crystal, space group, case, method, remark, result
wurtzite Al0.67Sc0.33N doped with 16.7% Y on the cation sites, -, "(0001) film at +2% biaxial strain, one quasi-random Al24Sc16Y8N48 cell", r2SCAN+rVV10, -, effective coordination number (ECN) of N 3.7; average bond length of N 2.014 Å
"(2×1) Si(100) with Cl on every dimer atom, one each", -, "etch step (*Si)2SiCl2 + Cl(g) → (*Si)SiCl3 + *Si• (Cl• breaking the Si-Si back bond; once the site has reacted with 1 Cl2), 1.18 nm² cell", HSE06-D3(BJ)//r2SCAN+rVV10, this method missed its lab check on barriers; includes the strain of a crowded layer; semilocal DFT tends to lower or remove radicals' barriers; the path was followed in a higher electronic state; the saddle may be that of another motion, intrinsic activation energy (relative to the adsorbed reactant) 0.14 eV; activation energy of the reverse reaction 2.38 eV
an isolated pair of neutral N and Zr atoms, -, "lowest electronic state found, head-on collision, by centre-of-mass energy", scalar-relativistic CCSD(T), "not checked against measurements; less sure, as one determinant describes the pair poorly", turning-point distance for a collision energy of 100 eV 0.827 Å
interstitial H in a non-crystalline In-Ga-Zn mixed oxide (In:Ga:Zn = 4:2:3 by moles of metal), -, -, DFT (r2SCAN), a learned potential made the glass; not checked against measurements, "standard deviation among sites of the lowest single-hop oxygen-to-oxygen proton hopping barrier, charge state +1 0.28 eV"
4H-silicon carbide, "P6_3mc, hexagonal", "point defect Ca_i, in the lowest form on its migration path", DFT (r2SCAN), a rival form or path lies close; not checked against measurements, "V_rel (q = +2, EF = VBM) 19.9 Å3; charge-state +2 relaxation volume, Fermi level pinned to the conduction band edge 20.7 Å3"
amorphous HfO2 with 6.7 F/nm², -, "reaction Hf(NMe2)* + 3 F* → Hf vacancy + HfF3(NMe2)(g) at a top Hf atom (originally bonded to 5 F and 1 O), 1.19 nm² cell", ωB97M-V//r2SCAN+rVV10, "not checked against measurements; one patch of a glass that a learned potential made; the surface is metastable, as it has a lower form", desorption energy of the etching product 4.87 eV
amorphous Ga-Zn-O with Ga:Zn = 1:1, -, "O atom (neighbours Ga at 1.84 Å (which has 4 O), Ga at 1.84 Å (4 O), Zn at 2.03 Å (4 O); 2.49 Å from the defect) at interstitial H (charge 0; as H on metal; nearest metals Zn at 1.7 Å, Zn at 1.8 Å, Ga at 3.2 Å, Ga at 3.3 Å and Ga at 3.3 Å)", HSE06 on r2SCAN geometries, a learned potential made the glass; the structure isn't a minimum in HSE06; this form is never the stable one in HSE06, contact hyperfine parameter for O-17 -31.4 MHz; principal value of A(¹⁷O) with the smallest magnitude -19.0 MHz; principal value of A(¹⁷O) with the second-largest magnitude -19.2 MHz; oxygen-17 principal hyperfine parameter A of largest magnitude -56.0 MHz
h-BN, P63/mmc, interstitial Ti, DD-RSH-CAM, -, "shortest Ti–N separation, defect charge +2 2.29 Å; shortest Ti–N separation, defect charge +1 2.30 Å; shortest Ti–B separation, defect charge 0 2.25 Å; shortest Ti–B separation, defect charge -1 2.25 Å"